Calculated properties

| Compound | Symmetry | Theory | Remark | TiNbAl2–TaTiAl2 mixing energy (P4/mmm endmembers as reference) [meV atom⁻¹] |
|---|---|---|---|---|
| tetragonal Ta5Ti6NbAl12 | I4/mmm, No. 139 | BEEF-vdW | doubtful: it includes the strain energy of another functional's geometry | 0.991 |